{"compound": "NaCu₂AsSe₄", "space_group": "I4̄2m", "method": "HSE06", "computed smallest direct gap [eV]": 1.25, "computed band gap including spin-orbit coupling [eV]": 1.22}